DFT results

According to MACE-MPA-0 (machine-learned potential), TaB2 (tantalum diboride) (space group Pmmn, #59) has a frequency of the lowest Γ-point optical mode (negative values denote imaginary frequencies) of 127.2 1/cm. At the hybrid DFT (HSE06) level, NiAs-type scandium monotelluride (ε_[11-20] = +3%, uniaxial) (remark: doubtful) shows an avg. Fermi velocity v_F of 4.472 10⁵ m/s. According to DFT (r2SCAN), La4Sc4SeS (space group C2/m) (on the lattice of La4Al4SeS) (remark: without LO-TO splitting) has a maximum zone-center phonon frequency (no LO-TO splitting) of 343 1/cm. At the DFT (PBEsol) level, Ca4Ru3IrGa2Si2 (space group Fmm2, #42) shows a volume per atom of 20.2 Å³ per atom. At the DFT-LDA level, KInS (space group P21/m, #11) (remark: doubtful: it relaxed to a cell whose proportions differ from the given one's by over 8%) shows a calculated smallest direct gap of 0.867 eV. According to HSEsol, Cu3In (space group I4/mmm, #139) has an electronic DOS in a window of about ±0.2 eV centered on the Fermi energy of 0.226 states/eV per atom and an avg. Fermi velocity v_F of 14.95 10⁵ m/s. At the hybrid DFT (HSE06) level, ZnGa2SiAs4 (space group I-42m, #121) shows a volume per atom of 22.3 Å³ per atom. According to PET-MAD-S 1.6 (machine-learned potential), MgTlInZnF6 (space group F-43m) has a v_t (polycrystal) of 2.354 km/s and a Debye temperature from elastic constants of 327.3 K. At the SevenNet-0 (machine-learned potential) level, Zr2N2Se (space group P63/mmc, #194) shows a frequency of the lowest Γ-point optical mode (negative values denote imaginary frequencies) of 54.58 1/cm. According to DFT-LDA, Mo4Se3 (space group R-3m, #166) has a volume per atom of 16.6 Å³ per atom. According to DFT (PBEsol), W3Rh5 (space group Amm2, #38) has a K_0 of 318 GPa. According to WC, CsRbCa2Sb2 (space group P4mm, #99) has an electron effective mass of 0.22 m0. According to DFT (r2SCAN), Y4FeRuNi2 (space group I4/mmm) (-0.75% biaxial strain in the (110) plane) has a volume per atom of 18.9 Å³ per atom. According to DFT (r2SCAN), MnIn (space group P4/mmm) has a volume per atom of 18.6 Å³ per atom. At the DFT-LDA level, In3Ga5P2As6 (space group R3m, #160) (P = 3 GPa) shows a volume per atom of 22.9 Å³ per atom. According to DFT (r2SCAN), Cu5Ge (space group C2/m) has a frequency of the lowest Γ-point optical mode (negative values denote imaginary frequencies) of 117.4 1/cm. According to hybrid DFT (HSE06), NaGaGeS4 (space group I-4) has a calculated E_gap of 4.04 eV. At the rev-vdW-DF2 level, Pd2Si (palladium silicide) (space group Fm-3m, #225) shows an electronic DOS in a window of about ±0.2 eV centered on the Fermi energy of 0.597 states/eV per atom and an avg. Fermi velocity v_F of 5.493 10⁵ m/s. According to hybrid DFT (HSE06), ZrCuSiAs-type LaZnAsO (space group P4/nmm) (remark: without LO-TO splitting) has a maximum zone-center phonon frequency (no LO-TO splitting) of 432 1/cm. At the vdW-DF2 level, CaMg2CdO4 (space group Cmmm, #65) (+1.5% biaxial strain parallel to (001)) shows a volume per atom of 13.0 Å³ per atom. At the hybrid DFT (HSE06) level, Cu3Ni2 (space group C2/m, #12) (in the unit cell of Mo3Ni2) (remark: without LO-TO splitting) shows a maximum zone-center phonon frequency (no LO-TO splitting) of 184 1/cm. At the r2SCAN+D3(BJ)-ATM level, ordered AgBr0.75I0.25 (space group I-42m, #121) (remark: doubtful: it includes the strain energy of another functional's geometry) shows a ΔH_f of -0.51 eV per atom. According to DFT (PBEsol), FeSi (iron monosilicide) (space group P6/mmm, #191) has a ΔH_f of -0.41 eV per atom. In the lab, FeSi (P213) shows a formation enthalpy of -75 kJ/mol, or -0.39 eV/atom. According to SCAN, ordered Na0.8K0.2I (space group Immm, #71) has a calculated E_gap of 4.24 eV.